DFT results

Calculations on the In–vacancy pair in Ge-I (at the measured lattice, charge 0, spin 1/2, about C2h symmetry, nucleus: Ge with 4 Ge at 2.45 to 2.46 Å, 8.22 Å from the atom with the most spin, mean of 2 alike) with DD-PBE0 on HSE06 geometries (remark: probably depends on the cell's size; sensitive to the k-mesh; the isotropic part lacks core polarization) yield an isotropic ⁷³Ge hyperfine constant of -6.09 MHz and a ⁷³Ge dipolar hyperfine constant T (A∥ = a_iso + 2T) of -0.10 MHz.